First-principles data

r2SCAN predicts that a neutral Pt interstitial in Pt4CuSe8 (R-3m) (26-atom cell, from the pure elements) has an E$_{form}$ of 0.74 eV.

LDA predicts that an In atom occupying a Si lattice site (In$_\text{Si}$) in yttrium gold silicide (YAu$_{2}$Si$_{2}$) (I4/mmm, No. 139) (substituted fraction x = 1/10) has a density of states N(E) averaged over approximately E$_{F}$ ± 0.4 eV of 0.266 states/eV per atom.

PET-OMat-S (machine-learned potential) gives intermetallic Mo$_{3}$Rh (Pm$\bar{3}$n, No. 223) a polycrystalline P-wave velocity of 5.762 km/s, a transverse sound velocity v$_{t}$ of the polycrystalline aggregate of 2.750 km/s and an elastic Debye temperature θ$_{D}$ of 370.3 K.

r2SCAN gives a neutral Co-on-Nb antisite defect (Co$_\text{Nb}$) in intermetallic NbW$_{2}$Mo$_{3}$Co$_{7}$ (R3m, No. 160) (52-site supercell) a density of states N(E) averaged over approximately E$_{F}$ ± 0.4 eV of 1.051 states/eV per atom, a spin polarization near the Fermi level of -23.61 %, a M$_{tot}$ per cell of 45.89 μ_B and a maximum local spin moment of 1.881 μ_B.

HSE12s predicts that calcium hafnium nitride (CaHfN$_{2}$) (R$\bar{3}$m, No. 166) has a calculated bandgap energy of 1.58 eV.

EAM (force field) predicts that intermetallic Co$_{4}$PdPt$_{3}$ (Cm, No. 8) has a bulk modulus B$_{0}$ of 232 GPa.

WC gives cadmium cobalt oxide (CdCo$_{3}$O$_{4}$) (Pm$\bar{3}$m, No. 221) (remark: not the ground state; doubtful: it includes the strain energy of another functional's geometry) an enthalpy of mixing ΔH$_{mix}$ from the Fm$\bar{3}$m end members CdO and CoO of 156.2 meV atom⁻¹.

PBEsol predicts that MgCu2GeTe4 (I-42m) has an enthalpy of formation of -0.23 eV/atom.

r2SCAN gives the neutral Ga vacancy (V$_\text{Ga}$) in gold gallium selenide (AuGaSe$_{2}$) (Cc, No. 9) (32-site supercell) (remark: doubtful: the moment doesn't fit the electron count, so bands are partly filled on this k-mesh) a M$_{tot}$ per cell of 0.776 μ_B and a maximum local spin moment of 0.183 μ_B.

PBEsol predicts that a neutral As vacancy in CdPbAs2 (I-42d) (32-atom cell, from the pure elements) has an E$_{form}$ of 0.41 eV.

PBEsol predicts that a neutral Al-on-Ti antisite (14-fold site) in Ti6Al2P (P-62m) (54-atom cell) has a density of states N(E) averaged over approximately E$_{F}$ ± 0.4 eV of 0.922 states/eV per atom.

HSE06 predicts that the (110) face of brannerite (UTi$_{2}$O$_{6}$) (t$_{film}$ = 3.4 Å) has a maximum local spin moment of 1.601 μ_B.

HSE06 predicts that a Hf atom occupying a Ti lattice site (Hf$_\text{Ti}$) (site 1 of 2) in titanium vanadium chromium carbide (Ti$_{3}$V$_{2}$CrC$_{6}$) (C2/m, No. 12) (substituted fraction x = 1/6) (remark: doubtful: the cell isn't fully relaxed) has a density of states N(E) averaged over approximately E$_{F}$ ± 0.4 eV of 0.170 states/eV per atom, a spin polarization near the Fermi level of -21.30 %, a M$_{tot}$ per cell of 4.778 μ_B and a maximum local spin moment of 2.273 μ_B.

mBEEF predicts that intermetallic Y$_{2}$CuGa(110) surface (P4/mmm, No. 123) (t$_{film}$ = 4.9 Å) has an E$_{vac}$ − E$_{F}$ of 3.31 eV.

MS1 predicts that a Zn atom occupying a Cd lattice site (Zn$_\text{Cd}$) (site 1 of 3) in cadmium mercury selenide (Cd$_{3}$Hg$_{5}$Se$_{8}$) (Pm, No. 6) (substituted fraction x = 1/6) (remark: doubtful: it includes the strain energy of another functional's geometry) has a substitution energy E$_{sub}$ of 0.00 eV.

PBEsol predicts that the (100) face of gold tin antimonide (Au$_{3}$SnSb$_{2}$) (I4/mmm, No. 139) (t$_{film}$ = 6.0 Å) has a surface formation energy of 0.70 J m-2.

PBEsol gives intermetallic Ta$_{5}$MoIr$_{6}$ (Amm2, No. 38) (two solute atoms far from each other) a density of states N(E) averaged over approximately E$_{F}$ ± 0.4 eV of 0.733 states/eV per atom and a binding energy E$_{b}$ of the defect pair (negative for attraction) of 0.042 eV.

HSE06 predicts that the neutral P vacancy (V$_\text{P}$) (site 2 of 3) in Al$_{8}$P$_{3}$As$_{4}$Sb (Pm, No. 6) (64-site supercell) has a calculated largest gap near E$_{F}$ of 0.470 eV and a calculated electronic gap between occupied and empty levels of 0.000 eV.

PBEsol gives a Hf atom occupying a Sc lattice site (Hf$_\text{Sc}$) in intermetallic ScZrRh$_{2}$ (P4/mmm, No. 123) (substituted fraction x = 1/8) a density of states N(E) averaged over approximately E$_{F}$ ± 0.4 eV of 0.767 states/eV per atom.

vdW-DF-cx gives a B atom occupying an O lattice site (B$_\text{O}$) in magnesium oxide (MgO$_{2}$) (Pa$\bar{3}$, No. 205) (with 3.12% boron) a M$_{tot}$ per cell of 1 μ_B and a maximum local spin moment of 0.137 μ_B.

rev-vdW-DF2 predicts that the neutral Au vacancy (V$_\text{Au}$) in intermetallic Hf$_{5}$Fe$_{2}$Au (I4/mcm, No. 140) (32-atom cell, μ$_{i}$ = μ$_{i}$(pure element)) (remark: doubtful: it includes the strain energy of another functional's geometry) has an E$_{form}$ of 2.82 eV.

r²SCAN+SOC predicts that intermetallic Sc$_{5}$Ru$_{4}$Au(101) surface (P4/mmm, No. 123) (t$_{film}$ = 9.4 Å) (remark: doubtful: it includes the strain energy of another functional's geometry) has a surface formation energy of 2.23 J m-2.

PBEsol gives Sb substituting for Zn (next to 3 S and 1 Te) in Zn4SSeTe2 (R3m) (1 in 16) (remark: doubtful: the moment doesn't fit the electron count, so bands are partly filled on this k-mesh) a M$_{tot}$ per cell of 0.704 μ_B and a maximum local spin moment of 0.210 μ_B.

SCAN+rVV10 gives MnBe5Te6 (Cm) a net spin moment of 0.42 μ_B/atom.